Formula  Space group  Case  Functional  Result
intermetallic La2Pt4ZnGa3  P-4m2  neutral missing Pt atom (site 2 of 3), 30 atoms/cell  DFT-HSE06  electronic DOS in a window of about ±0.4 eV centered on the Fermi energy 0.492 states/eV per atom
V6PtIn  Pm-3  Au substituting for Pt, 1 in 4  DFT-PBEsol  electronic DOS in a window of about ±0.4 eV centered on the Fermi energy 1.274 states/eV per atom
intermetallic MnPd5Ga  P4/mmm  -  DFT (LDA)  electronic DOS in a window of about ±0.4 eV centered on the Fermi energy 0.820 states/eV per atom; spin polarisation in the vicinity of the Fermi level 13.61 %; maximum local spin moment 3.597 μ_B
intermetallic Au5Cu7  C2/m  neutral missing Cu atom (site 3 of 4), 36 atoms/cell  DFT-PBEsol  electronic DOS in a window of about ±0.4 eV centered on the Fermi energy 0.304 states/eV per atom
intermetallic Mg10Zn2Sc  P-1  long dopant–dopant distance  MS1  electronic DOS in a window of about ±0.4 eV centered on the Fermi energy 0.407 states/eV per atom; energy of the pair relative to the two isolated defects -0.072 eV
ordered CuFeCoSn1.5Ge0.5  Pmm2  -  AM05  electronic DOS in a window of about ±0.4 eV centered on the Fermi energy 0.819 states/eV per atom; spin polarisation in the vicinity of the Fermi level -19.07 %; maximum local spin moment 1.421 μ_B
hafnium nickel silicide Hf6NiSi2  P-62m  Al replacing Si, substitution level 1/6  SG4  electronic DOS in a window of about ±0.4 eV centered on the Fermi energy 0.871 states/eV per atom
Y2PTe  R3m  La substituting for Y (3-fold site), 1 in 14  HSEsol  electronic DOS in a window of about ±0.4 eV centered on the Fermi energy 0.375 states/eV per atom
scandium carbide Sc3C2  P-3m1  N replacing C, substitution level 1/14  DFT-r2SCAN  electronic DOS in a window of about ±0.4 eV centered on the Fermi energy 0.362 states/eV per atom
AgZnGa  P3m1  -  DFT (LDA)  electronic DOS in a window of about ±0.4 eV centered on the Fermi energy 0.331 states/eV per atom
intermetallic Ca8Y  I4/mmm  neutral missing Ca atom (next to 10 Ca and 2 Y), 27 atoms/cell  DFT-HSE06  electronic DOS in a window of about ±0.4 eV centered on the Fermi energy 0.973 states/eV per atom
ordered Sr0.25Ca0.75HfSb2  R-3m  -  DFT-r2SCAN  electronic DOS in a window of about ±0.4 eV centered on the Fermi energy 0.191 states/eV per atom; E_mix (ref. CaHfSb2 and SrHfSb2, both R-3m) 4.645 meV per atom
TaMo3S7Se  P3m1  Br replacing S (site 3 of 7), substitution level 1/28  v2-sregTM  electronic DOS in a window of about ±0.4 eV centered on the Fermi energy 0.129 states/eV per atom
BeCuSeTe  Cc  -  DFT-r2SCAN  electronic DOS in a window of about ±0.4 eV centered on the Fermi energy 0.545 states/eV per atom; E_mix (ref. Be2SeTe and Cu2SeTe, both I-42d) 45.91 meV per atom
intermetallic SrMg4Ga2  Cmmm  -  AM05  electronic DOS in a window of about ±0.4 eV centered on the Fermi energy 0.415 states/eV per atom
ordered Sn0.25Si0.25Ge0.5  P3m1  -  DFT (LDA)  electronic DOS in a window of about ±0.4 eV centered on the Fermi energy 0.094 states/eV per atom
ordered Hf0.25Zr0.25Ti1.5Ge  Amm2  -  MS-PBEl  electronic DOS in a window of about ±0.4 eV centered on the Fermi energy 0.943 states/eV per atom; E_mix (ref. ZrTi3Ge2 and HfTi3Ge2, both I4mm) 0.290 meV per atom
niobium(IV) selenide  P63/mmc  -  r2SCAN+D3(BJ)-ATM+SOC  electronic DOS in a window of about ±0.4 eV centered on the Fermi energy 0.609 states/eV per atom
intermetallic CaMg2Zn9  C2/m  Hg replacing Zn (site 2 of 3), substitution level 1/27  GAM  electronic DOS in a window of about ±0.4 eV centered on the Fermi energy 0.277 states/eV per atom
palladium tin antimonide Pd6SnSb2  P-62m  neutral Sb-on-Pd antisite (12-fold site), 27 atoms/cell  DFT (LDA)  electronic DOS in a window of about ±0.4 eV centered on the Fermi energy 0.395 states/eV per atom
Ba3Pd2PtMn3Ga3  Cm  -  DFT (LDA)  electronic DOS in a window of about ±0.4 eV centered on the Fermi energy 0.748 states/eV per atom; spin polarisation in the vicinity of the Fermi level -28.86 %; maximum local spin moment 3.617 μ_B
niobium(II) sulfide  P-3m1  Pb replacing Nb, substitution level 1/18  WC  electronic DOS in a window of about ±0.4 eV centered on the Fermi energy 0.590 states/eV per atom
hafnium zirconium tin selenide Hf2ZrSnSe8  P2/m  -  HISS  electronic DOS in a window of about ±0.4 eV centered on the Fermi energy 0.068 states/eV per atom
lanthanum gold gallium antimonide La2Au4Ga3Sb  P-4m2  -  HSE12  electronic DOS in a window of about ±0.4 eV centered on the Fermi energy 0.378 states/eV per atom
intermetallic ScCu9In2  C2/m  neutral missing In atom, 36 atoms/cell  HSE12s  electronic DOS in a window of about ±0.4 eV centered on the Fermi energy 0.363 states/eV per atom
intermetallic Ba2CuZn  P63/mmc  Fe replacing Cu, substitution level 1/8  DFT-PBEsol  electronic DOS in a window of about ±0.4 eV centered on the Fermi energy 0.883 states/eV per atom; maximum local spin moment 2.295 μ_B
Sc2C  P-3m1  W substituting for Sc, 1 in 18  r2SCAN+SOC  electronic DOS in a window of about ±0.4 eV centered on the Fermi energy 0.788 states/eV per atom
ordered Hf0.5Zr1.25Ti0.25CN  C2/m  -  DFT-PBEsol  electronic DOS in a window of about ±0.4 eV centered on the Fermi energy 0.299 states/eV per atom; G_Hill 182.1 GPa; Hill Young's modulus E_H 441.3 GPa; highest Γ-point phonon frequency of the simulation cell 672.0 cm⁻¹; E_mix (ref. HfTi3C2N2 and HfZr3C2N2, both R-3m) 22.59 meV per atom; Poisson's ratio (Hill) 0.211
face-centered cubic nickel  -  substitutional Ta, substitution level 1/27  DFT-r2SCAN  electronic DOS in a window of about ±0.4 eV centered on the Fermi energy 1.127 states/eV per atom; spin polarisation in the vicinity of the Fermi level -70.00 %; net spin magnetisation per cell 16.25 μ_B; maximum local spin moment 0.856 μ_B
zirconium vanadium molybdenum silicide ZrV9Mo2Si4  P1  dopants on nearby sites  HSE12  electronic DOS in a window of about ±0.4 eV centered on the Fermi energy 0.646 states/eV per atom
TiTa2Nb5C4  P3m1  -  DFT-PBEsol  electronic DOS in a window of about ±0.4 eV centered on the Fermi energy 0.563 states/eV per atom
intermetallic TiV8Mo3  P3m1  Nb replacing vanadium (site 1 of 4), substitution level 1/24  DFT-PBEsol  electronic DOS in a window of about ±0.4 eV centered on the Fermi energy 0.827 states/eV per atom